Calculated properties

| crystal | symmetry | method | elastic stiffness C11 [GPa] | elastic stiffness C12 [GPa] | elastic stiffness C13 [GPa] | elastic stiffness C33 [GPa] | elastic stiffness C44 [GPa] | elastic stiffness C14 [GPa] |
|---|---|---|---|---|---|---|---|---|
| lithium hexathiohypodiphosphate | P-3m1, trigonal | r²SCAN | 94.5 | 25.1 | 12.5 | 61.5 | 19.7 | 0.5 |